Calculated properties

Rh3Bi2Se2 [C2/m], neutral Rh vacancy, site 4g at 0 0.24 0, Rh-rich by r²SCAN -> unrelaxed E$_{form}$ 0.99 eV, ΔM$_{net}$ 0.0 μ_B
Zn2VO(PO4)2 [I4cm] by r²SCAN+U -> minimum P–O interatomic distance 1.49 Å, minimum V–O interatomic distance 1.58 Å, minimum Zn–O interatomic distance 1.88 Å
α-silicon nitride, As substituting for Si (AsSi), site 6c at 0.08 0.51 0 by r²SCAN with HSE06 band edges (remark: further charges may be stable) -> ε(+/-) − E$_v$ 3.40 eV, E$_c$ − ε(+/-) 2.73 eV, ε(-/3-) − E$_v$ 5.21 eV, E$_c$ − ε(-/3-) 0.93 eV
monoclinic MnGeI$_4$ [No. 12] by r²SCAN+U+rVV10 -> energy cost of exfoliation per unit area (ΔE$_{exf}$) 13.1 meV Å⁻², exfoliation energy 66 meV atom⁻¹, monolayer E$_{vac}$ − E$_{VBM}$ 6.01 eV